First-principles data

According to r2SCAN+rVV10, RbAg3Te2 [P-3m1] has an E_f of -0.35 eV atom⁻¹.